amorphous InGaZnO4, In atom (bonded to 5 O at 2.04 to 2.33 Å), defect-free, quenched sample 3; r2SCAN with semicore states (remark: such values missed their lab check, which had only other elements; a learned potential made the glass; the sign means little, as η is near 1); C_Q (e²qQ/h) of ¹¹⁵In 235 MHz